Task: estimate the PBEsol result for the (100) surface of CeNi2Ge2 (I4/mmm) (8.2 Å film).
Answer: average nearest-neighbor distance 2.437 Å, z_max − z_min of the slab's atomic positions 6.607 Å and smallest interatomic separation 2.323 Å

Q: What does PBEsol give for the PdAu3 (100) surface (I4/mmm, #139) (6.1 Å thick film)?
A: The average nearest-neighbor distance is 2.809 Å, the z_max − z_min of the slab's atomic positions is 4.053 Å and the smallest interatomic separation is 2.780 Å.

Task: estimate the PBE+D3(BJ) result for a sheet of BiSbTe3 (Cm) (2 layers).
Answer: average nearest-neighbor distance 3.036 Å, thickness d from the bottommost to the topmost atom 17.63 Å and mean spacing of neighbouring layers 10.11 Å

Q: What does PBEsol give for the K4HgP2 (11-20) surface (R-3m, #166) (8.4 Å thick film)?
A: The average nearest-neighbor distance is 2.824 Å, the z_max − z_min of the slab's atomic positions is 5.612 Å and the smallest interatomic separation is 2.383 Å.

Task: estimate the PBE result for a (111) film of K (about 12 Å thick, with Cs for the outermost K).
Answer: average nearest-neighbor distance 4.543 Å, thickness d from the bottommost to the topmost atom 11.56 Å and nearest-neighbor distance between a substituted site and the rest of the film 4.857 Å

Q: What does PBEsol give for the cristobalite-like GeSe2 (110) surface (I-42d, #122) (14.3 Å thick film)?
A: The average nearest-neighbor distance is 2.333 Å, the z_max − z_min of the slab's atomic positions is 14.17 Å and the smallest interatomic separation is 2.166 Å.

Task: estimate the PBEsol result for the InGa3C3 (11-20) surface (P-6m2, #187) (3.4 Å thick film).
Answer: average nearest-neighbor distance 1.984 Å, z_max − z_min of the slab's atomic positions 1.907 Å and smallest interatomic separation 1.960 Å

Task: estimate the LDA result for the (0001) surface of Tl3Pb (P63/mmc) (11.2 Å film).
Answer: average nearest-neighbor distance 3.317 Å, z_max − z_min of the slab's atomic positions 8.349 Å and smallest interatomic separation 3.306 Å

Q: What does PBEsol give for an ultrathin sheet of In3Al2GaSe6?
A: The average nearest-neighbor distance is 2.504 Å, the thickness d from the bottommost to the topmost atom is 5.280 Å, the a-axis length is 3.853 Å, the b-axis lattice constant is 20.06 Å, the average distance d_avg from Ga to the 4 nearest atoms is 2.519 Å and the average distance d_avg from Al to the 4 nearest atoms is 2.478 Å.

Q: What does PBEsol give for the rutile-type OsO2 (001) surface (9.6 Å thick film)?
A: The average nearest-neighbor distance is 1.910 Å, the z_max − z_min of the slab's atomic positions is 7.724 Å and the smallest interatomic separation is 1.836 Å.

Task: estimate the PBEsol result for the Al2BAs3 (11-20) surface (P3m1, #156) (5.7 Å thick film).
Answer: average nearest-neighbor distance 2.212 Å, z_max − z_min of the slab's atomic positions 4.620 Å and smallest interatomic separation 1.801 Å

Q: What does PBEsol give for the CaMn2Ge2 (100) surface (I4/mmm, #139) (3.9 Å thick film)?
A: The average nearest-neighbor distance is 2.517 Å, the z_max − z_min of the slab's atomic positions is 2.454 Å and the smallest interatomic separation is 2.388 Å.

Q: What does PBE give for the Ge2N2O (010) surface (Cmc2_1, #36) (11.7 Å thick film)?
A: The average nearest-neighbor distance is 1.804 Å, the z_max − z_min of the slab's atomic positions is 10.33 Å and the smallest interatomic separation is 1.750 Å.

Task: estimate the PBEsol result for the CoCuAl2 (100) surface (Pmn2_1, #31) (6.2 Å thick film).
Answer: average nearest-neighbor distance 2.432 Å, z_max − z_min of the slab's atomic positions 4.398 Å and smallest interatomic separation 2.333 Å

Q: What does PBE give for a (111) film of Fe (about 8 Å thick, with Ag for the outermost Fe)?
A: The average nearest-neighbor distance is 2.454 Å, the thickness d from the bottommost to the topmost atom is 8.114 Å and the nearest-neighbor distance between a substituted site and the rest of the film is 2.654 Å.

Task: estimate the PBEsol result for the fluorite-type CoSi2 (110) surface (Fm-3m, #225) (9.4 Å thick film).
Answer: average nearest-neighbor distance 2.285 Å, z_max − z_min of the slab's atomic positions 7.515 Å and smallest interatomic separation 2.280 Å

Task: estimate the r2SCAN result for the hcp Ag (0001) surface (4.7 Å thick film).
Answer: average nearest-neighbor distance 2.884 Å, z_max − z_min of the slab's atomic positions 2.353 Å and smallest interatomic separation 2.884 Å

Task: estimate the LDA result for the (110) surface of ZrSiO4 (I41/amd) (7.0 Å film).
Answer: average nearest-neighbor distance 1.717 Å, z_max − z_min of the slab's atomic positions 6.481 Å and smallest interatomic separation 1.629 Å

Task: estimate the PBEsol result for the (10-10) surface of wurtzite CdS (P63mc) (7.1 Å film).
Answer: average nearest-neighbor distance 2.447 Å, z_max − z_min of the slab's atomic positions 5.256 Å and smallest interatomic separation 2.409 Å

Task: estimate the r2SCAN result for the RuCuAl4 (100) surface (I422, #97) (11.9 Å thick film).
Answer: average nearest-neighbor distance 2.479 Å, z_max − z_min of the slab's atomic positions 9.937 Å and smallest interatomic separation 2.413 Å

Q: What does PBEsol give for the (001) surface of HfSnSe4 (I41/a) (3.4 Å film)?
A: The average nearest-neighbor distance is 2.592 Å, the z_max − z_min of the slab's atomic positions is 2.613 Å and the smallest interatomic separation is 2.573 Å.

Task: estimate the PBE result for the half-Heusler LuAuSn (110) surface (11.8 Å thick film).
Answer: average nearest-neighbor distance 2.860 Å, z_max − z_min of the slab's atomic positions 9.975 Å and smallest interatomic separation 2.785 Å

Q: What does PBE give for the (010) surface of HfZrWN3 (Imm2) (6.7 Å film)?
A: The average nearest-neighbor distance is 2.175 Å, the z_max − z_min of the slab's atomic positions is 4.780 Å and the smallest interatomic separation is 2.112 Å.

Q: What does PBEsol give for the AgCu3O2 (110) surface (Cmce, #64) (8.8 Å thick film) (remark: doubtful: the cells may differ in a second way, such as a distortion that only some of them made, so their differences needn't come from the stated change)?
A: The average nearest-neighbor distance is 1.900 Å, the z_max − z_min of the slab's atomic positions is 7.036 Å and the smallest interatomic separation is 1.752 Å.

Task: estimate the PBE+D3(BJ) result for an ultrathin sheet of Bi2Te2Se (R-3m, #166) (2L).
Answer: average nearest-neighbor distance 3.050 Å, thickness d from the bottommost to the topmost atom 17.18 Å and mean spacing of neighbouring layers 9.940 Å

Q: What does r2SCAN give for the TaAs (100) surface (I4_1md, #109) (3.5 Å thick film)?
A: The average nearest-neighbor distance is 2.520 Å, the z_max − z_min of the slab's atomic positions is 4.878 Å and the smallest interatomic separation is 2.473 Å.

Q: What does PBE give for the (11-20) surface of CoNiGeSi3 (R3m) (5.8 Å film)?
A: The average nearest-neighbor distance is 2.337 Å, the z_max − z_min of the slab's atomic positions is 4.189 Å and the smallest interatomic separation is 2.313 Å.

Q: What does PBEsol give for a (001) film of RbBr (about 10 Å thick, with Cs for the outermost Rb)?
A: The average nearest-neighbor distance is 3.422 Å, the thickness d from the bottommost to the topmost atom is 7.098 Å and the nearest-neighbor distance between a substituted site and the rest of the film is 3.423 Å.

Q: What does PBE give for the InGaPAs (11-20) surface (R3m, #160) (4.1 Å thick film)?
A: The average nearest-neighbor distance is 2.414 Å, the z_max − z_min of the slab's atomic positions is 2.903 Å and the smallest interatomic separation is 2.313 Å.

Task: estimate the PBE result for the B2 CoTi (110) surface (Pm-3m, #221) (8.4 Å thick film).
Answer: average nearest-neighbor distance 2.481 Å, z_max − z_min of the slab's atomic positions 6.408 Å and smallest interatomic separation 2.377 Å

Task: estimate the PBE result for the (10-10) surface of GaAl (R-3m) (10.1 Å film).
Answer: average nearest-neighbor distance 2.769 Å, z_max − z_min of the slab's atomic positions 9.165 Å and smallest interatomic separation 2.715 Å

Q: What does PBE+D3(BJ) give for an ultrathin sheet of PdTaNbSe6 (Cm, #8) (2L)?
A: The average nearest-neighbor distance is 2.532 Å, the thickness d from the bottommost to the topmost atom is 9.999 Å and the mean spacing of neighbouring layers is 6.079 Å.